First-principles data

formula, system, method, Bader charge of S (ground state) [e]
m-HfO2, "sulfur-fluorine pair (S_O–F_i), charge +1, on the O site with 3 Hf at 2.04 to 2.14 Å, atom: S with 1 O at 1.72 Å and 5 Hf at 2.39 to 3.10 Å, part of the defect", DFT (r2SCAN), -0.08